r²SCAN+rVV10 run on ScCoBi7 (P3m1, no. 156) finished: density = 9.54 g/cm³, energy above competing phases = 90 meV/atom, cohesive energy = 3.11 eV/atom, states at Fermi level = 0.29 per eV per atom
r²SCAN run on ordered Sr0.6Ca0.4O (C2/m, no. 12) finished: energy of formation = -3.0 eV/atom
r²SCAN run on InNbWN4 (P3m1, no. 156) finished: volume = 12 Å³/atom
PBEsol run on SrV3Sb4 (Fmmm, no. 69), (001) facet finished: work function = 2.5 eV
r²SCAN+rVV10 run on P2O2Te (P1, no. 1) finished: volume = 19 Å³/atom
r²SCAN run on TiFeNiAl (F-43m, no. 216) finished: volume = 12 Å³/atom
r²SCAN run on SrAg5Bi3 (Cmcm, no. 63) finished: volume = 26 Å³/atom
r²SCAN+rVV10 run on Co2RhGa2 (I4/mmm) finished: computed band gap = 0.0 eV
r²SCAN run on Sr4ZnO5 (P2_1, no. 4) finished: density = 5.07 g/cm³, energy above competing phases = 30 meV/atom, cohesive energy = 4.97 eV/atom
r²SCAN run on Sr2TaP2 (Cm) finished: computed band gap = 0.0 eV
r²SCAN+U run on WO2 (Pmna, no. 53) finished: largest atomic moment = 0.77 μB, magnetisation = 0.00 T, lead of parallel spins over the best other order = -18 meV per magnetic atom
r²SCAN run on In2WN2 (P-6, no. 174) finished: volume = 16 Å³/atom
SCAN run on CsSi (I4_1/acd, no. 142) finished: density = 3.57 g/cm³
r²SCAN+rVV10 run on Mn2VS4 (P2/m, no. 10) finished: volume = 17 Å³/atom
r²SCAN run on B27 TiSi finished: net moment = 0.0 μB/atom
r²SCAN run on Sc12Ni5In (Immm), (110) surface, no spin finished: work function = 3.6 eV